Calculated properties

| Crystal | System | Method | Remark | Result |
|---|---|---|---|---|
| slab model of the orthorhombic Pca21 HfO₂ (100) surface (free-standing, 6 cation layers) | polar axis [001], bare (1×2) slab, 2 In on Hf sites and 1 oxygen vacancy per 51 Å², dopants in the 2nd cation layer | LDA on r2SCAN+rVV10 geometries | not checked against measurements | solution energy (taking up bixbyite In2O3 and giving off monoclinic HfO2) 0.642 eV per In; change on doping in the vacuum-level step (face near the dopants minus far face) -0.33 eV |
| free-standing α-Al₂O₃(0001) slab (corundum, R-3c) with 7 cation layers | 1 In on Al sites per 78 Å² surface cell, in the first cation layer, 2×2 supercell, bare, hkl referred to 4.8 × 4.8 × 13.0 Å | one-shot HSE06 on r2SCAN+rVV10 orbitals and geometries | not checked against measurements | solution energy (taking up bixbyite In2O3 and giving off corundum) 0.765 eV per In |
| a free-standing (100) film of 6 cation layers cut from polar orthorhombic (Pca21) Hf0.5Zr0.5O2 | polar axis c, Hf and Zr in alternate planes, 1×2 cell, bare, doped with 2 In for Hf and 1 O vacancy per 51 Å² cell, dopants in the second cation layer at the face with the lower vacuum level before doping | r2SCAN on r2SCAN+rVV10 geometries | not checked against measurements | solution energy (taking up bixbyite In2O3 and giving off monoclinic HfO2) 0.723 eV per In; change on doping in the vacuum-level step (face with the higher vacuum level before doping minus face with the lower vacuum level before doping) -0.19 eV |